Compound	Symmetry	Functional	Result
TaWMo2	Cmmm	EAM (force field)	shear modulus (Hill average) 113.3 GPa; Young's modulus (Hill average) 296.7 GPa; Poisson's ratio (Hill average) 0.310; longitudinal speed of sound in a polycrystal 5.373 km/s; transverse speed of sound in a polycrystal 2.820 km/s; elastic Debye temperature 370.9 K
ordered Zn0.2Cd0.8Se	R3m	PET-MAD-S 1.6 (machine-learned potential)	shear modulus (Hill average) 16.62 GPa; Young's modulus (Hill average) 44.87 GPa; elastic constant C11 74.71 GPa; elastic constant C12 36.77 GPa; elastic constant C13 35.43 GPa; elastic constant C33 85.23 GPa
LiAgAl2Se4	I-4	DFT (PBEsol)	shear modulus (Hill average) 17.87 GPa; Young's modulus (Hill average) 47.78 GPa; elastic constant C11 65.73 GPa; elastic constant C12 38.84 GPa; elastic constant C13 42.22 GPa
Ac4SeS3Cl4	P-43m	DFT (PBEsol)	shear modulus (Hill average) 22.47 GPa; Young's modulus (Hill average) 59.83 GPa; highest zone-centre vibration of the computed cell 247.8 cm⁻¹; energy of mixing from AcSCl and AcSeCl in the F-43m structure 2.351 meV/atom; Poisson's ratio (Hill average) 0.331; longitudinal speed of sound in a polycrystal 3.876 km/s
ordered Hg0.25Zn0.75Se0.5Te0.5	P3m1	N12	shear modulus (Hill average) 20.59 GPa; Young's modulus (Hill average) 54.09 GPa; elastic constant C11 74.05 GPa; elastic constant C12 35.47 GPa; elastic constant C13 29.80 GPa; elastic constant C33 98.02 GPa
Na2BaP2	I4/mmm	DFT (PBEsol)	shear modulus (Hill average) 27.11 GPa; Young's modulus (Hill average) 65.78 GPa; elastic constant C11 83.20 GPa; elastic constant C12 20.29 GPa; elastic constant C13 18.80 GPa; elastic constant C33 64.29 GPa
Cd3Hg5S6Se2	P3m1	DFT (PBEsol)	shear modulus (Hill average) 15.79 GPa; Young's modulus (Hill average) 43.41 GPa; elastic constant C11 80.60 GPa; elastic constant C12 50.88 GPa; elastic constant C13 41.77 GPa; elastic constant C33 91.45 GPa
ReAlSn	P4/nmm	DFT (PBEsol)	shear modulus (Hill average) 110.6 GPa; Young's modulus (Hill average) 271.5 GPa; elastic constant C11 284.6 GPa; elastic constant C12 119.3 GPa; elastic constant C13 113.0 GPa; elastic constant C33 239.0 GPa
Ba4Zr3O10	I4/mmm	MACE-MPA-0 (machine-learned potential)	shear modulus (Hill average) 67.46 GPa; Young's modulus (Hill average) 171.8 GPa; elastic constant C11 240.4 GPa; elastic constant C12 67.79 GPa; elastic constant C13 73.05 GPa; elastic constant C33 229.4 GPa
SrAuCuGe2	I-4m2	PET-OMAD-S (machine-learned potential)	shear modulus (Hill average) 19.03 GPa; Young's modulus (Hill average) 52.68 GPa; elastic constant C11 133.1 GPa; elastic constant C12 29.53 GPa; elastic constant C13 56.08 GPa; elastic constant C33 133.7 GPa
HfTi2ZrO8	Imm2	DFT (PBEsol)	shear modulus (Hill average) 100.9 GPa; Young's modulus (Hill average) 262.4 GPa; Poisson's ratio (Hill average) 0.300; longitudinal speed of sound in a polycrystal 7.689 km/s; transverse speed of sound in a polycrystal 4.112 km/s
Cd2GeTe4	I-4	PET-MAD-S 1.6 (machine-learned potential)	shear modulus (Hill average) 14.70 GPa; Young's modulus (Hill average) 37.56 GPa; elastic constant C11 43.63 GPa; elastic constant C12 26.62 GPa; elastic constant C13 20.20 GPa; elastic constant C33 35.67 GPa
Zr6Cr3Ir2Pt	Cmmm	PET-OMat-S (machine-learned potential)	shear modulus (Hill average) 51.57 GPa; Young's modulus (Hill average) 137.8 GPa; highest zone-centre vibration of the computed cell 222.1 cm⁻¹; energy of mixing from Zr2CrPt and Zr2CrIr in the P4/mmm structure 2.384 meV/atom; Poisson's ratio (Hill average) 0.336; longitudinal speed of sound in a polycrystal 4.552 km/s
SrAu5	F-43m	PET-OMAD-S (machine-learned potential)	shear modulus (Hill average) 31.79 GPa; Young's modulus (Hill average) 87.04 GPa; elastic constant C11 141.8 GPa; elastic constant C12 95.05 GPa; elastic constant C44 39.05 GPa; Poisson's ratio (Hill average) 0.369
Sc4AsS4	I4/m	SevenNet-0 (machine-learned potential)	shear modulus (Hill average) 34.92 GPa; Young's modulus (Hill average) 90.46 GPa; elastic constant C11 128.3 GPa; elastic constant C12 39.87 GPa; elastic constant C13 45.24 GPa; elastic constant C33 147.7 GPa
Ca2CdSbBi	Cmc21	DFT (PBEsol)	shear modulus (Hill average) 22.72 GPa; Young's modulus (Hill average) 56.76 GPa; Poisson's ratio (Hill average) 0.249; longitudinal speed of sound in a polycrystal 3.381 km/s; transverse speed of sound in a polycrystal 1.954 km/s; elastic Debye temperature 209.7 K